DFT results

amorphous InGaZnO4 of low density (5.53 g/cm³), O atom (bonded to 1 Ga and 2 Zn; 2.87 Å from the defect) at an O vacancy holding one H (charge -1; as H on metal; the missing O was bonded to 2 In and 1 Ga; nearest metals Ga at 2.0 Å, In at 2.6 Å, In at 2.9 Å, Ga at 2.9 Å and Zn at 3.3 Å) | LAK on r²SCAN geometries (remark: such values missed their lab check; a learned potential made the glass; metals trap two of the electrons, and in HSE06 such forms are almost never as stable as charge +1) | quadrupole coupling C_Q of ¹⁷O: 3.57 MHz